When K2NiF4-type Cs2CdCl4 [I4/mmm] (gap: HSE06) is calculated with the Bethe-Salpeter equation (on r2SCAN's bands), the binding energy of the lowest singlet exciton by the Bethe-Salpeter equation is 0.928 eV, the height of the first bright exciton above the lowest singlet is 0.000 meV, the total oscillator strength of the first bright exciton is 1.59 per nm³, the best-polarised oscillator strength of the first bright exciton is 2.4 per nm³ and the height of the lowest singlet exciton above the lowest triplet is 135.9 meV.
We ran BEEF-vdW on orthorhombic chromium oxybromide [Pmmn, #59] (compare: mixture) and found that its formation energy in BEEF-vdW is -1.453 eV per atom, its spread of the formation energy over BEEF-vdW's ensemble is 0.213 eV per atom, its spread of the energy above the mixture of its competing phases is 10 meV per atom and its share of the ensemble in which it lies below the mixture of its competing phases is 0.0 %.
When tetragonal AcMg2Pd2 [P4/nmm, #129] is calculated with r2SCAN, the formation energy is -0.61 eV/atom.
When orthorhombic As4ClKO6 [Fmm2, #42] is calculated with HSE06, the calculated band gap is 2.25 eV.
When H_i in tetragonal ErNi2Si2 [I4/mmm, #139] is calculated with r2SCAN (remark: 4f moments left out), the binding energy of one added H atom is -0.34 eV, the volume that one added H atom takes up is 2.2 Å³ and the change of the cell's net moment with one H atom added is 0.00 μB.
We ran r2SCAN on orthorhombic NiRuSc [Imma, #74] and found that its formation energy is -0.45 eV/atom.
We ran rev-vdW-DF2 on monoclinic ordered Sn0.5Ge0.5S [P2_1/m, #11] and found that its volume is 22.5 Å³/atom.
We ran PBE on the (010) orthorhombic AuCa surface [Cmcm, #63] and found that its surface energy is 0.55 J/m2.